Computed values

formula & symmetry & case & method & remark & result \\
\hline
CaCuW$_2$O$_8$ & P-1, #2 & substitutional F impurity at the O site (site 4 of 4), 1 out of 32 & GGA-PBEsol & - & substitution energy E$_{sub}$ -1.42 eV \\
Mn3Ga4 & R-3m & - & r²SCAN & - & DOS within ~0.2 eV of E$_F$ 0.340 states/eV per atom; spin polarisation in the vicinity of the Fermi level -26.26 %; maximum site-projected spin moment 2.986 μB \\
IrNi$_4$ & - & (100)-cut slab, ~8 Å slab cut parallel to {310} of the cubic parent structure, with Cu occupying the outermost Ni sites & vdW-DF-cx & - & electron work function 4.60 eV \\
modified-fluorite RuO$_2$ & - & substitutional Ag impurity at the Ru site, 1 out of 8 & GGA-PBEsol & - & substitution energy E$_{sub}$ 2.93 eV \\
tetragonal AlIr$_{2}$HfSr & I-4m2 & (100) surface plane, 12.7 Å film & HSE & - & DOS within ~0.2 eV of E$_F$ 0.426 states/eV per atom \\
Sc$_4$PSe$_2$S & P2/m, #10 & neutral Sc vacancy (next to 2 P, 1 S and 3 Se), pure-element reservoirs, 32-atom supercell & r²SCAN & - & formation enthalpy 2.02 eV \\
CaNbRh$_2$ & P4/mmm, #123 & (110)-oriented surface, 4.4 Å thick film & HSE & - & electron work function 3.47 eV \\
InSbS3 & C2/m & sheet, 1 layer & HISS & - & electron affinity χ 4.34 eV \\
Ti$_2$Pt$_2$Se$_5$Te$_3$ & P3m1, #156 & neutral Se vacancy (site 4 of 5), 36-atom supercell & rVV10 & - & DOS within ~0.4 eV of E$_F$ 0.562 states/eV per atom; spin polarisation in the vicinity of the Fermi level 7.88 %; net spin magnetic moment per cell 0.506 μB; maximum site-projected spin moment 0.169 μB \\
LiCaBi & Pnma & (100) surface, 11.5 Å film & HSE & - & calculated energy band gap 0.90 eV \\
Al4HfZr2C6 & R-3m & - & GGA-PBEsol & doubtful & DOS within ~0.4 eV of E$_F$ 0.143 states/eV per atom \\
Cd$_6$SSe$_5$ & Cmmm, #65 & (010)-oriented surface, 16.8 Å thick film & DFT-LDA & - & electron work function 5.41 eV \\
MgSc3Fe2 & P4/mmm & - & GGA-PBEsol & - & mean atomic volume 17.3 Å³/atom \\
Pb$_3$Sn$_2$S$_4$Se & I4mm, #107 & (100)-oriented surface, 8.3 Å thick film & HISS+SOC & doubtful: the cells may differ in a second way, such as a distortion that only some of them made, so their differences needn't come from the stated change & electron affinity χ 3.63 eV \\
MgCd$_3$Se$_4$ & P-43m, #215 & substitutional P impurity at the Se site, 1 out of 16 & r²SCAN-L & doubtful: it includes the strain energy of another functional's geometry & substitution energy E$_{sub}$ 2.44 eV \\
Ti$_2$CoIn & C2/m, #12 & (110)-oriented surface, 9.0 Å thick film & GGA-PBEsol & - & electron work function 3.27 eV \\
Co4PtNi4 & I4/mmm & (110) surface, 5.3 Å film & EAM (force field) & - & surface energy 2.05 J m-2 \\
TlCu$_3$S$_2$ & C2/m, #12 & (110)-oriented surface, 10.9 Å thick film & GGA-PBEsol & - & ionization potential 4.55 eV \\
V$_{13}$Cr$_3$ & Amm2, #38 & neutral vanadium vacancy (site 5 of 7), 32-atom supercell, Cr-rich conditions & DFT-LDA & doubtful: it includes the strain energy of another functional's geometry & formation enthalpy 3.47 eV \\
MoVSe$_4$ & Pmma, #51 & substitutional Bi impurity at the Se site (next to 1 Mo and 2 V), 1 out of 16 & r²SCAN & - & DOS within ~0.4 eV of E$_F$ 0.380 states/eV per atom; spin polarisation in the vicinity of the Fermi level -21.43 %; net spin magnetic moment per cell 4.507 μB; maximum site-projected spin moment 1.280 μB \\
V$_4$Ru$_4$Ir$_5$ & I4/m, #87 & - & r²SCAN & - & DOS within ~0.4 eV of E$_F$ 0.836 states/eV per atom \\
Hf6TiMoC6N2 & Imm2 & - & r²SCAN & - & mean atomic volume 11.7 Å³/atom \\
AgCdInSe$_3$ & Cm, #8 & (010)-oriented surface, 10.7 Å thick film & r²SCAN+SOC & doubtful: it includes the strain energy of another functional's geometry & surface energy 0.34 J m-2 \\
MgCdZn$_4$S$_6$ & R3m, #160 & neutral Zn on the Cd site, 48-atom supercell & r²SCAN & - & mean outward displacement of first-shell atoms from the defect site -0.154 Å; displacement d$_{max}$ of the most displaced host atom 0.203 Å \\
Cu$_3$AsSe$_4$ & P-43m, #215 & substitutional P impurity at the As site, 1 out of 8 & EV93 & - & DOS within ~0.4 eV of E$_F$ 0.426 states/eV per atom \\
CsAsF4 & C2 & (100) surface, 15.2 Å film & HSEsol+SOC & - & calculated direct band gap 6.298 eV \\
open-framework Si (Si24) & - & Ir on a lattice site (site 3 of 3), 1 out of 60 & r²SCAN & - & net spin magnetic moment per cell 1 μB; maximum site-projected spin moment 0.127 μB \\
Sn$_4$GeS$_5$Se$_5$ & - & ultrathin sheet & r²SCAN & doubtful & electron affinity χ 5.62 eV \\
PtNiAl$_2$ & I-4m2, #119 & neutral Ni vacancy, pure-element reservoirs, 36-atom supercell & GGA-PBEsol & - & formation enthalpy 1.33 eV \\
RuAl$_6$Si$_2$ & P-62m, #189 & - & HSE & - & DOS within ~0.2 eV of E$_F$ 0.233 states/eV per atom \\
Cd2SnO4 & Pbam & Mo substituting for Sn, 1 in 4 & HSE & doubtful: the moment doesn't fit the electron count, so bands are partly filled on this k-mesh & calculated largest gap near E$_F$ 1.133 eV; calculated HOMO-LUMO gap 0.000 eV; net spin magnetic moment per cell 1.5 μB; maximum site-projected spin moment 0.987 μB \\
Sr$_2$SiO$_4$ & Fddd, #70 & (001)-oriented surface, 16.1 Å thick film & PBEsol+D3(BJ) & doubtful: it includes the strain energy of another functional's geometry & surface energy 1.01 J m-2 \\